Calculated properties

formula & space group & theory & result \\
\hline
Sc2CrAlC & P4/mmm & DFT-r2SCAN & imaginary part of the dielectric constant due to interband transitions at 3 eV 12; imaginary part of the dielectric constant due to interband transitions at 5 eV 7.7 \\
PuRbTe$_{2}$ & P6$_{3}$/mmc & r2SCAN+rVV10 & theoretical band gap E$_{g}$ 0.15 eV \\
Sr2Pt4GaSn3 & P-4m2 & DFT-r2SCAN & EFG tensor eigenvalue V$_{zz}$ for Sr 1.04 ×10²¹ V/m²; Sr quadrupolar asymmetry parameter η$_{Q}$ 0.02; absolute value of the nuclear quadrupole coupling constant of strontium 7.70 MHz; highest Sr NQR frequency 1.28 MHz; EFG tensor eigenvalue V$_{zz}$ for Ga -1.31 ×10²¹ V/m²; Ga quadrupolar asymmetry parameter η$_{Q}$ 0.00 \\
CaCuMg30O32 & P4/mmm & DFT-r2SCAN & m*$_{DOS}$ (electrons) 10 m_e; effective conduction band density of states (300 K) 8.4e+20 cm^-3; ΔE to next CB (same spin) 2.88 eV; effective mass of a hole (m*$_{h}$) 45 m_e; density of states effective mass of holes 8.2 m_e; valence-band effective DOS at room temperature 5.9e+20 cm^-3 \\